| Crystal | Method | Remark | Result |
|---|---|---|---|
| amorphous Sb11Te69Se11S9 | r2SCAN with HSE06's shift | a learned potential made the glass | index of refraction (n) for 1550 nm light 4.572 |
| amorphous Te39Ge25Si18S18 | DFT-r2SCAN | a learned potential made the glass | DC dielectric constant 14.071 |
| amorphous Si37Al33La30 oxide | r2SCAN+rVV10 | a learned potential made the glass | harmonic specific heat at 500 K 0.637 J/(g K); harmonic specific heat at 600 K 0.668 J/(g K) |
| amorphous Ta2O5-TiO2-La2O3 (molar ratio 52.8:40:7.2) | r2SCAN+rVV10 | a learned potential made the glass | gravimetric density 6.827 g/cc; Young's modulus 91.763 GPa; average cation coordination number 5.841; average bond length 2.017 Å; formation energy -3.161 eV atom⁻¹ |